Computed values

MS0 gives the Ta5Nb4Ru(101) surface (#123) (film thickness 9.5 Å) a density of states N(E) averaged over approximately EF ± 0.2 eV of 0.969 states/eV per atom.

PBEsol gives the Co3Pt3Ni2(010) surface (#71) (film thickness 9.3 Å) a density of states N(E) averaged over approximately EF ± 0.2 eV of 1.362 states/eV per atom, an electron spin polarization in an energy window around EF of -62.97 % and a largest atomic spin magnetic moment of 2.043 μB.